Simulation summary

Crystal; Symmetry; Case; Functional; Remark; Result
AlH3Cl(a) → AlH3(a) + Cl(a) on the Al-terminated (100) face of RuAl; -; -; RPBE//rev-vdW-DF2; this method puts whole depositions too far uphill; reaction energy (each species adsorbed separately) 0.30 eV
aqueous Si(NH2)3-NHSi(CH3)3 + HF2⁻ reaction (Si–N cleavage, SiCN cluster model); -; associative pathway, 3 additional explicit waters, etchant concentration 1 mol/L; ωB97M-V/SMD//B3LYP-D4; "this method missed its lab check; the change with temperature is unreliable; probably overstates the barrier, as another protonated group would leave first; ωB97M-V's Si-N barriers are far below those from measured etch rates"; "Gibbs energy barrier at 80 °C (largest rise from the reactants or any minimum reached first) 50.4 kJ/mol; log10 of the Eyring rate per bond in s⁻¹ (80 °C, 1 mol/L of etchant) 5.4"
α-cristobalite SiO2(101) surface with 4.9 single silanol groups per nm²; -; "N atom (in a molecule with no bond to the surface; bonded to 2 C and Si; one of 2 alike) of intact adsorbed SiH(NMe2)3, areal coverage of 0.61 per square nanometer"; HSE06 ΔSCF on r2SCAN+rVV10 geometries; not checked against measurements; core-level N 1s binding-energy shift (relative to N bonded to 2 C and Si in gaseous SiH(NMe2)3) 0.00 eV
dimerized Ge(100) slab (2×1 reconstruction, one terminal H per dimer atom); -; "band of the rock of CH3 bonded to Si (mixed with the antisymmetric Si-C stretch of CH3 bonded to Si; the 2nd highest in wavenumber of 3 such; 2 modes per cell) at the reacting site after the step Ge-H* + SiMe3(NMe2) → Ge-SiMe3* + HNMe2, 1.3 nm² supercell"; rev-vdW-DF2; the product may have lower forms; harmonic wavenumber (intensity-weighted mean) 729 cm-1
a-Ga-Zn-O (cation ratio Ga:Zn = 1:1); -; "O atom (neighbours Ga at 1.82 Å (which has 4 O), Zn at 1.97 Å (3 O), Zn at 1.98 Å (4 O); 2.76 Å from the defect) at interstitial H (charge -1; as H on metal; nearest metals Zn at 1.7 Å, Zn at 1.9 Å, Ga at 2.4 Å, Ga at 3.2 Å and Zn at 3.3 Å)"; r2SCAN ΔSCF; "not checked against measurements; a learned potential made the glass; usually not the lowest form at this charge; without the cell's charged background, about 0.2 eV higher per unit of positive charge"; core-level O 1s binding-energy shift (relative to its element's mean in the defect-free film) -0.57 eV
dissociation of adsorbed BCl into adsorbed B and Cl on Mo(111); -; -; rev-vdW-DF2; "the saddle has no imaginary mode on a rigid slab; the saddle is mainly another motion than the bond's breaking"; "B-Cl distance in the transition state (breaking bond) 1.93 Å; net Bader charge on the adsorbate in the transition state -0.89 e; zero-point correction to the forward barrier -0.01 eV"
Si(001) with a nitrided SiO2 layer; -; Si dangling bond (backed by three Si, a model of the Pb1 centre) with added H near the interface, 0.6 Å on the silicon side of interface no. 2; r2SCAN; "one site in one model; a lower structure may be missing; the same calculation in HSE06 missed its lab check"; "binding energy (positive if bound) relative to interstitial H 8.6 Å into the Si (Fermi level at the VBM of Si) 2.25 eV; binding energy (positive if bound) relative to interstitial H 8.6 Å into the Si (Fermi level at mid-gap of Si) 2.63 eV; binding energy (positive if bound) relative to interstitial H 8.6 Å into the Si (Fermi level at the CBM of Si) 2.50 eV"
cubic Ir; #225; twinned slab bounded by two (111) twin boundaries three interplanar spacings apart, both interfaces combined; LDA on r2SCAN geometries; not checked against measurements; fault energy 361 mJ/m²
freestanding Hf0.5Zr0.5O2 membrane with (011) faces and 4 cation layers, derived from the polar oIII polymorph (Pca2_1); -; polar axis along c, alternating Hf and Zr planes, 1 OH⁻ adsorbed on the positive surface and 1 H⁺ on the negative surface per 37 Å² cell; r2SCAN+rVV10; not checked against measurements; "surface energy (mean of both faces, relative to the crystal and free H2O at 0 K) 1.3 J/m2; energy relative to the bulk monoclinic (P21/c) phase and free H2O at 0 K 794.6 meV per cation; energy of the crystal that it was cut from relative to the bulk monoclinic (P21/c) phase 38.7 meV per cation; energy change from the bare film (per pair of charges put on the faces, taking up H2O, negative if favorable) -3.421 eV"
clean (100) surface of TiN; -; "reaction MoOCl4 → MoOCl3* + Cl* at a full inhibitor layer of pyridine (bound by pyridine → C5H4N* + ½ H2; 4.5 per nm²), 1.78 nm² slab cell, gas phase at 10 Pa"; transition-state theory on optB88-vdW//r2SCAN+rVV10; "not checked against measurements; a product has no bond to the surface, and might desorb; each molecule is taken to wait as the bound ion; its electronic state is in doubt; the adsorbed precursor is ionized, so this holds only at about one per cell; the product can fall back, so it assumes a further step that takes 1 s; with estimated vibrations"; "log10 of the net rate per site in s⁻¹, ignoring competing reactions (250 °C) -3.7; log10 of the net rate per site in s⁻¹, ignoring competing reactions (400 °C) -3.3; log10 of the net rate per site in s⁻¹, ignoring competing reactions (550 °C) -3.0"
gas-phase reaction Al(acac)(CH3)2 → Al(acac)(CH3) + CH3; -; acac: acetylacetonate; a collision-limit estimate on PBE0-D3(BJ) with Lindemann falloff; not checked against measurements; log10 of an upper bound on the rate constant in s⁻¹ (300 °C, in 100 Pa of N2) -10.8
AlN in the flat-layer P6_3/mmc-type hexagonal structure (planarity imposed), with Mg on 25% and Mo on 8.33% of cation sites; -; 0 GPa, Al32Mg12Mo4N48 quasirandom supercell, single configuration; r2SCAN; "not checked against measurements; a structure wasn't relaxed in its final electronic state; a structure has almost no gap, so the k-mesh may be too coarse; sensitive to the k-mesh or electronic state"; energy relative to the wurtzite phase 107.5 meV per formula unit